Calculated properties

| crystal | system | method | remark | result |
|---|---|---|---|---|
| a-Ga$_2$O$_3$ | O atom (bonded to 3 Ga at 1.90 to 1.98 Å), defect-free, quenched sample 8 | r²SCAN | such values missed their lab check; a learned potential made the glass | quadrupole coupling C_Q of ¹⁷O 5.51 MHz; field-gradient asymmetry η 0.49 |
| amorphous In-Ga-Zn oxide (In:Ga:Zn = 1:3:6) | O atom (bonded to 2 Ga and 2 Zn; 2.59 Å from the defect) at an O vacancy with one H 4.0 Å away (charge -1; as H on metal; the missing O was bonded to 2 Ga and 2 Zn; the metals nearest to the vacant site are Ga at 1.3 Å, Zn at 1.8 Å, Zn at 2.0 Å, Zn at 3.1 Å and Ga at 3.6 Å) | r²SCAN | such values missed their lab check; a learned potential made the glass; metals trap two of the electrons, and in HSE06 such forms are almost never as stable as charge +1; includes a lasting rearrangement of the glass | quadrupole coupling C_Q of ¹⁷O 4.16 MHz; field-gradient asymmetry η 0.47 |
| a-InGaZnO (In:Ga:Zn = 3:2:1) | O atom (bonded to 1 In, 1 Ga and 2 Zn; 3.82 Å from the defect) at interstitial H (charge -1; as a hydroxyl; nearest metals Ga at 2.5 Å, In at 2.7 Å, In at 2.9 Å, In at 2.9 Å and In at 3.0 Å) | r²SCAN | such values missed their lab check; a learned potential made the glass; it may ionize in a larger cell; metals trap two of the electrons, and in HSE06 such forms are almost never as stable as charge +1; includes a lasting rearrangement of the glass | quadrupole coupling C_Q of ¹⁷O -2.19 MHz; field-gradient asymmetry η 0.58 |
| amorphous In-Zn oxide (In:Zn = 1:5) | O atom (bonded to 1 In and 3 Zn; 2.72 Å from the defect) at an O vacancy holding one H (charge -1; as H on metal; the missing O was bonded to 2 In and 2 Zn; nearest metals Zn at 1.8 Å, Zn at 2.0 Å, In at 2.3 Å, In at 2.7 Å and Zn at 3.4 Å) | LAK on r2SCAN geometries | such values missed their lab check; a learned potential made the glass; it may ionize in a larger cell; metals trap two of the electrons, and in HSE06 such forms are almost never as stable as charge +1 | quadrupole coupling C_Q of ¹⁷O 2.60 MHz |
| a-In-Zn-O (cation ratio In:Zn = 1:2) | O atom (bonded to 4 In; 2.50 Å from the defect) at interstitial H (charge -1; as H on metal; nearest metals Zn at 1.7 Å, Zn at 2.0 Å, In at 2.0 Å, In at 2.8 Å and Zn at 3.3 Å) | LAK on r2SCAN geometries | such values missed their lab check; a learned potential made the glass; it may ionize in a larger cell; usually not the lowest form at this charge | quadrupole coupling C_Q of ¹⁷O -1.38 MHz |
| amorphous In-Ga-Zn oxide (In:Ga:Zn = 1:4:1) | O atom (bonded to 1 In and 2 Ga at 1.84 to 2.14 Å), defect-free, quenched sample 8 | HSE06 on r2SCAN geometries | such values missed their lab check; a learned potential made the glass | quadrupole coupling C_Q of ¹⁷O 5.55 MHz |
| amorphous InGaZnO$_4$ generated with a cooling rate of 270 K/ps | O atom (of a hydroxyl; neighbours Zn at 2.04 Å (which has 5 O), Zn at 2.06 Å (4 O), In at 2.21 Å (5 O); H at 0.984 Å; 0.98 Å from the defect) at two interstitial H from a split H2 (charge 0; as one H on metal and a hydroxyl; the metals nearest to either H are Zn at 1.7 Å, In at 2.1 Å, Zn at 2.5 Å, Zn at 2.5 Å and In at 2.7 Å) | LAK on r2SCAN geometries | such values missed their lab check; a learned potential made the glass | quadrupole coupling C_Q of ¹⁷O -5.03 MHz; field-gradient asymmetry η 0.23 |
| a-Ga-Zn-O (cation ratio Ga:Zn = 5:1) | O atom (bonded to 3 Ga; 3.01 Å from the defect) at an O vacancy (charge +2; the missing O was bonded to 3 Ga; nearest metals Ga at 1.8 Å, Ga at 2.4 Å, Ga at 2.6 Å, Ga at 2.9 Å and Ga at 3.3 Å) | HSE06 on r2SCAN geometries | such values missed their lab check; a learned potential made the glass; includes a lasting rearrangement of the glass | quadrupole coupling C_Q of ¹⁷O 7.09 MHz |
| a-In-Ga-O (cation ratio In:Ga = 2:1) | O atom (bonded to 3 In and 1 Ga; 2.78 Å from the defect) at an O vacancy holding one H (charge +1; as H on metal; the missing O was bonded to 2 In and 1 Ga; nearest metals Ga at 1.9 Å, In at 2.1 Å, In at 2.4 Å, Ga at 3.0 Å and In at 3.1 Å) | LAK on r2SCAN geometries | such values missed their lab check; a learned potential made the glass | quadrupole coupling C_Q of ¹⁷O 2.34 MHz |
| a-Ga-Zn-O (cation ratio Ga:Zn = 2:1) | O atom (bonded to 3 Ga; 3.09 Å from the defect) at interstitial H (charge +1; as a hydroxyl; nearest metals Ga at 2.4 Å, Zn at 2.5 Å, Ga at 2.6 Å, Ga at 3.0 Å and Ga at 3.1 Å) | HSE06 on r2SCAN geometries | such values missed their lab check; a learned potential made the glass | quadrupole coupling C_Q of ¹⁷O 4.24 MHz |
| amorphous In-Ga-Zn oxide (In:Ga:Zn = 1:1:2) | O atom (bonded to 1 Ga and 3 Zn at 1.87 to 2.14 Å), defect-free, quenched sample 7 | r²SCAN | such values missed their lab check; a learned potential made the glass | quadrupole coupling C_Q of ¹⁷O -2.21 MHz; field-gradient asymmetry η 0.64 |
| a-In-Zn-O (cation ratio In:Zn = 5:1) | O atom (bonded to 4 In; 3.95 Å from the defect) at an O vacancy (charge 0; the missing O was bonded to 3 In; nearest metals In at 1.7 Å, In at 1.8 Å, In at 2.1 Å, In at 3.5 Å and In at 3.8 Å) | r²SCAN | such values missed their lab check; a learned potential made the glass; it may ionize in a larger cell | quadrupole coupling C_Q of ¹⁷O 1.75 MHz; field-gradient asymmetry η 0.65 |
| a-Ga-Zn-O (cation ratio Ga:Zn = 1:5) | O atom (bonded to 1 Ga and 3 Zn; 2.80 Å from the defect) at an O vacancy (charge 0; the missing O was bonded to 1 Ga and 2 Zn; nearest metals Zn at 1.6 Å, Zn at 1.6 Å, Ga at 2.4 Å, Zn at 2.7 Å and Zn at 2.8 Å) | r²SCAN | such values missed their lab check; a learned potential made the glass | quadrupole coupling C_Q of ¹⁷O -2.82 MHz; field-gradient asymmetry η 0.57 |
| a-Ga-Zn-O (cation ratio Ga:Zn = 1:1) | O atom (bonded to 3 Zn at 1.90 to 1.93 Å), defect-free, quenched sample 6 | HSE06 on r2SCAN geometries | such values missed their lab check; a learned potential made the glass | quadrupole coupling C_Q of ¹⁷O 3.44 MHz |
| a-InGaZnO (In:Ga:Zn = 3:1:1) | O atom (bonded to 1 In and 2 Zn; 2.89 Å from the defect) at interstitial H (charge -1; as H on metal; nearest metals In at 1.8 Å, In at 2.0 Å, Ga at 3.2 Å, Zn at 3.3 Å and Ga at 3.5 Å) | HSE06 on r2SCAN geometries | such values missed their lab check; a learned potential made the glass; usually not the lowest form at this charge | quadrupole coupling C_Q of ¹⁷O 5.12 MHz |
| a-InGaZnO (In:Ga:Zn = 2:1:1) | O atom (bonded to 1 In, 1 Ga and 2 Zn; 3.26 Å from the defect) at an O vacancy with one H 2.6 Å away (charge -1; as H on metal; the missing O was bonded to 2 In and 2 Zn; the metals nearest to the vacant site are Zn at 1.6 Å, In at 1.9 Å, In at 2.1 Å, Zn at 2.5 Å and Zn at 3.5 Å) | HSE06 on r2SCAN geometries | such values missed their lab check; a learned potential made the glass; metals trap two of the electrons, and in HSE06 such forms are almost never as stable as charge +1 | quadrupole coupling C_Q of ¹⁷O -1.48 MHz |
| a-In-Zn-O (cation ratio In:Zn = 1:3) | O atom (bonded to 2 In and 1 Zn; 2.91 Å from the defect) at an O vacancy with one H 3.2 Å away (charge -1; as H on metal; the missing O was bonded to 4 Zn; the metals nearest to the vacant site are Zn at 1.5 Å, Zn at 1.6 Å, Zn at 2.0 Å, Zn at 2.7 Å and Zn at 3.2 Å) | LAK on r2SCAN geometries | such values missed their lab check; a learned potential made the glass; it may ionize in a larger cell; metals trap two of the electrons, and in HSE06 such forms are almost never as stable as charge +1 | quadrupole coupling C_Q of ¹⁷O 5.18 MHz |
| a-InGaZnO (In:Ga:Zn = 2:1:3) | O atom (bonded to 1 Ga and 3 Zn at 1.87 to 2.10 Å), defect-free, quenched sample 3 | HSE06 on r2SCAN geometries | such values missed their lab check; a learned potential made the glass | quadrupole coupling C_Q of ¹⁷O -2.86 MHz |
| amorphous In-Zn oxide (In:Zn = 2:1) | O atom (bonded to 3 In and 1 Zn; 2.97 Å from the defect) at two interstitial H from a split H2 (charge 0; as one H on metal and a hydroxyl; the metals nearest to either H are Zn at 1.8 Å, In at 2.0 Å, Zn at 2.5 Å, In at 2.6 Å and In at 2.6 Å) | r²SCAN | such values missed their lab check; a learned potential made the glass | quadrupole coupling C_Q of ¹⁷O -2.25 MHz; field-gradient asymmetry η 0.43 |
| a-In-Ga-O (cation ratio In:Ga = 1:2) | O atom (bonded to 3 In; 3.10 Å from the defect) at an O vacancy holding one H (charge -1; as H on metal; the missing O was bonded to 3 In and 1 Ga; nearest metals Ga at 1.8 Å, In at 2.2 Å, In at 2.4 Å, In at 2.7 Å and Ga at 2.8 Å) | LAK on r2SCAN geometries | such values missed their lab check; a learned potential made the glass; metals trap two of the electrons, and in HSE06 such forms are almost never as stable as charge +1; includes a lasting rearrangement of the glass | quadrupole coupling C_Q of ¹⁷O 5.15 MHz |
| a-Ga-Zn-O (cation ratio Ga:Zn = 1:2) | O atom (bonded to 1 Ga and 3 Zn at 1.84 to 2.14 Å), defect-free, quenched sample 7 | HSE06 on r2SCAN geometries | such values missed their lab check; a learned potential made the glass; the sign means little, as η is near 1 | quadrupole coupling C_Q of ¹⁷O 3.90 MHz |
| a-In-Ga-O (cation ratio In:Ga = 1:5) | O atom (bonded to 3 Ga; 3.76 Å from the defect) at interstitial H (charge -1; as a hydroxyl; nearest metals Ga at 2.6 Å, In at 2.7 Å, Ga at 2.8 Å, Ga at 2.9 Å and Ga at 3.2 Å) | LAK on r2SCAN geometries | such values missed their lab check; a learned potential made the glass; metals trap two of the electrons, and in HSE06 such forms are almost never as stable as charge +1; includes a lasting rearrangement of the glass; the sign means little, as η is near 1 | quadrupole coupling C_Q of ¹⁷O -4.11 MHz |
| a-InGaZnO (In:Ga:Zn = 3:1:2) | O atom (bonded to 2 In and 2 Zn; 3.28 Å from the defect) at an O vacancy holding one H (charge -1; as H on metal; the missing O was bonded to 1 In and 2 Zn; nearest metals Zn at 1.8 Å, In at 1.9 Å, Zn at 1.9 Å, In at 3.1 Å and Ga at 3.5 Å) | LAK on r2SCAN geometries | such values missed their lab check; a learned potential made the glass; it may ionize in a larger cell; metals trap two of the electrons, and in HSE06 such forms are almost never as stable as charge +1 | quadrupole coupling C_Q of ¹⁷O -2.21 MHz |
| a-In$_2$O$_3$ | O atom (bonded to 4 In; 2.61 Å from the defect) at interstitial H (charge +1; as a hydroxyl; nearest metals In at 2.5 Å, In at 2.6 Å, In at 2.7 Å, In at 2.8 Å and In at 3.0 Å) | r²SCAN | such values missed their lab check; a learned potential made the glass | quadrupole coupling C_Q of ¹⁷O 2.47 MHz; field-gradient asymmetry η 0.57 |
| a-InGaZnO (In:Ga:Zn = 1:1:4) | O atom (bonded to 1 In, 1 Ga and 1 Zn; 3.28 Å from the defect) at an O vacancy holding one H (charge -1; as H on metal; the missing O was bonded to 1 In and 3 Zn; nearest metals Zn at 1.7 Å, Zn at 1.9 Å, Zn at 2.0 Å, In at 2.4 Å and Zn at 3.6 Å) | LAK on r2SCAN geometries | such values missed their lab check; a learned potential made the glass; it may ionize in a larger cell; metals trap two of the electrons, and in HSE06 such forms are almost never as stable as charge +1; includes a lasting rearrangement of the glass | quadrupole coupling C_Q of ¹⁷O 3.69 MHz |
| a-InGaZnO (In:Ga:Zn = 4:1:1) | O atom (neighbours In at 2.12 Å (which has 6 O), In at 2.15 Å (4 O), In at 2.22 Å (6 O), In at 2.33 Å (5 O); 2.38 Å from the defect) at an O vacancy (charge 0; the missing O was bonded to 4 In; nearest metals In at 1.6 Å, In at 1.9 Å, In at 2.0 Å, In at 2.7 Å and In at 3.6 Å) | HSE06 on r2SCAN geometries | such values missed their lab check; a learned potential made the glass | quadrupole coupling C_Q of ¹⁷O 2.72 MHz; field-gradient asymmetry η 0.63 |
| amorphous In-Ga-Zn oxide (In:Ga:Zn = 2:3:1) | O atom (bonded to 2 In and 2 Ga at 1.95 to 2.30 Å), defect-free, quenched sample 8 | r²SCAN | such values missed their lab check; a learned potential made the glass | quadrupole coupling C_Q of ¹⁷O 2.38 MHz; field-gradient asymmetry η 0.77 |
| a-InGaZnO (In:Ga:Zn = 1:2:1) | O atom (bonded to 1 In, 1 Ga and 1 Zn; 2.90 Å from the defect) at interstitial H (charge -1; as H on metal; nearest metals Ga at 1.6 Å, Zn at 2.6 Å, Ga at 2.8 Å, Zn at 2.9 Å and In at 3.0 Å) | HSE06 on r2SCAN geometries | such values missed their lab check; a learned potential made the glass; usually not the lowest form at this charge; includes a lasting rearrangement of the glass | quadrupole coupling C_Q of ¹⁷O 3.30 MHz |
| a-InGaZnO (In:Ga:Zn = 2:1:2) | O atom (bonded to 1 In and 3 Zn; 3.51 Å from the defect) at an O vacancy holding one H (charge +1; as H on metal; the missing O was bonded to 1 In, 1 Ga and 1 Zn; nearest metals Ga at 1.9 Å, Zn at 2.2 Å, Zn at 2.7 Å, In at 3.0 Å and Ga at 3.7 Å) | LAK on r2SCAN geometries | such values missed their lab check; a learned potential made the glass | quadrupole coupling C_Q of ¹⁷O -2.10 MHz |
| a-In-Ga-O (cation ratio In:Ga = 3:1) | O atom (bonded to 2 In and 1 Ga; 2.65 Å from the defect) at interstitial H (charge +1; as a hydroxyl; nearest metals Ga at 2.2 Å, In at 2.6 Å, In at 3.0 Å, Ga at 3.1 Å and In at 3.2 Å) | HSE06 on r2SCAN geometries | such values missed their lab check; a learned potential made the glass | quadrupole coupling C_Q of ¹⁷O 4.57 MHz |
| a-In-Zn-O (cation ratio In:Zn = 1:1) | O atom (bonded to 3 In and 1 Zn; 2.87 Å from the defect) at an O vacancy holding one H (charge -1; as H on metal; the missing O was bonded to 3 In; nearest metals In at 2.1 Å, In at 2.2 Å, In at 2.3 Å, Zn at 3.1 Å and Zn at 3.2 Å) | HSE06 on r2SCAN geometries | such values missed their lab check; a learned potential made the glass; it may ionize in a larger cell; metals trap two of the electrons, and in HSE06 such forms are almost never as stable as charge +1; the sign means little, as η is near 1 | quadrupole coupling C_Q of ¹⁷O -2.21 MHz |